1. ordered BaZr0.5Ti0.5O3 in Pmm2, uniaxial strain ∥ [100]: +1.6%: GGA-PBEsol energy relative to the unstrained cell 2.643 meV/atom, uniaxial stress, positive in tension 3.928 GPa
2. CaF2-type cobalt disilicide, ε_biax = +1.5% in the (001) plane: SevenNet-0 (machine-learned potential) energy relative to the unstrained cell 0.608 meV/atom, mean in-plane stress, positive in tension 0.616 GPa
3. silicon carbide in R-3m, uniaxial strain ∥ [11-20]: +1.6%: GGA-PBE energy relative to the unstrained cell 3.732 meV/atom, uniaxial stress, positive in tension 6.661 GPa
4. ordered PbSe0.5Te0.5 in R-3m, (0001)-plane biaxial strain: +1%, cell clamped out of plane: PET-OMat-S (machine-learned potential) energy relative to the unstrained cell 1.910 meV/atom, mean in-plane stress, positive in tension 0.914 GPa
5. PrCuAl3 in I4mm, sheared by +2.25% between the [110] and [001] axes: CHGNet 0.3.0 (machine-learned potential) energy relative to the unstrained cell 0.520 meV/atom, shear stress 0.405 GPa
6. Ba2PCl in R-3m, +3% biaxial strain in the (10-10) plane: GGA-PBEsol energy relative to the unstrained cell 9.278 meV/atom, mean in-plane stress, positive in tension 1.452 GPa
7. In2GaAlS5O in Cm, -3.6% strain along [010], no Poisson relaxation: SevenNet-l3i5 (machine-learned potential) energy relative to the unstrained cell 10.07 meV/atom, uniaxial stress, positive in tension -4.649 GPa
8. In2Al4AsPSb4 in P3m1, sheared by +2.25% between the [1-100] and [11-20] axes: GGA-PBE energy relative to the unstrained cell 1.027 meV/atom, shear stress 0.557 GPa
9. VW2Ge3Si3 in Cm, ε_biax = -3% in the (001) plane: PET-MAD-S 1.6 (machine-learned potential) energy relative to the unstrained cell 36.67 meV/atom, mean in-plane stress, positive in tension -15.07 GPa
10. anatase-type stannic oxide, uniaxial strain ∥ [110]: -2%: GGA-PBEsol energy relative to the unstrained cell 2.016 meV/atom, uniaxial stress, positive in tension -2.200 GPa
11. T2-MgAl2C2 in P-3m1, ε_biax = -2.4% in the (11-20) plane: PET-OMat-S (machine-learned potential) energy relative to the unstrained cell 12.97 meV/atom, mean in-plane stress, positive in tension -7.767 GPa
12. zinc blende indium(III) nitride, uniaxial strain ∥ [110]: -1.5%: PET-OMat-S (machine-learned potential) energy relative to the unstrained cell 1.628 meV/atom, uniaxial stress, positive in tension -2.245 GPa
13. ordered Mg0.5Zn0.5O in R-3m, uniaxial strain ∥ [0001]: -1%: PBEsol+D3 energy relative to the unstrained cell 0.845 meV/atom, uniaxial stress, positive in tension -2.919 GPa
14. CoAg in P3m1, ε_biax = -1% in the (0001) plane: EAM (force field) energy relative to the unstrained cell 2.349 meV/atom, mean in-plane stress, positive in tension -2.688 GPa
15. Ba4FeNiO8 in Pc, (001)-plane biaxial strain: +2.25%, cell clamped out of plane: CHGNet 0.3.0 (machine-learned potential) energy relative to the unstrained cell 5.810 meV/atom, mean in-plane stress, positive in tension 2.310 GPa
16. cubic perovskite BZO, uniaxial strain ∥ [111]: +2.4%: rigid-ion Morse (force field) energy relative to the unstrained cell 5.618 meV/atom, uniaxial stress, positive in tension 5.100 GPa
17. 3R-molybdenum disulphide, ε_biax = -3% in the (0001) plane: PET-MAD-S 1.6+D3(BJ) (machine-learned potential) energy relative to the unstrained cell 29.71 meV/atom, mean in-plane stress, positive in tension -8.734 GPa
18. YSc4GaN6 in Cm, ε_biax = -0.5% in the (100) plane: PET-OMat-S (machine-learned potential) energy relative to the unstrained cell 0.773 meV/atom, mean in-plane stress, positive in tension -2.052 GPa
19. ordered Sc0.25Al0.25Ga0.5N in Pm, sheared by +3.6% between the [001] and [100] axes: GGA-PBEsol energy relative to the unstrained cell 3.735 meV/atom, shear stress 2.798 GPa
20. ordered Al0.5Ga1.5O3 in Cm, ε_biax = -1% in the (010) plane: GGA-PBEsol energy relative to the unstrained cell 2.906 meV/atom, mean in-plane stress, positive in tension -3.880 GPa
21. Sn2GeSiO8 in Cmm2, +3% biaxial strain in the (010) plane, other dimensions held: GGA-PBEsol energy relative to the unstrained cell 32.48 meV/atom, mean in-plane stress, positive in tension 15.93 GPa
22. Sn2CGe in R3m, ε_biax = +2.25% in the (0001) plane: MACE-MPA-0 (machine-learned potential) energy relative to the unstrained cell 7.166 meV/atom, mean in-plane stress, positive in tension 2.279 GPa
23. ordered Ta0.5Nb0.5C in P-6, ε_biax = -2.4% in the (0001) plane: CHGNet 0.3.0 (machine-learned potential) energy relative to the unstrained cell 19.85 meV/atom, mean in-plane stress, positive in tension -10.22 GPa
24. Ti2Mo5CrN8 in P3m1, +2% biaxial strain in the (0001) plane: PET-OMat-S (machine-learned potential) energy relative to the unstrained cell 13.63 meV/atom, mean in-plane stress, positive in tension 10.70 GPa